Computed values

Formula, Space group, System, Functional, 50% thermal conductivity accumulation frequency [cm^-1], 90% thermal conductivity accumulation frequency [cm^-1]
Sm2Sn2O7, Fd-3m, at 600 K, r2SCAN, 51, 208
tetragonal CaMgSn, P4/nmm, calculated at 300 K, r2SCAN, 60, 152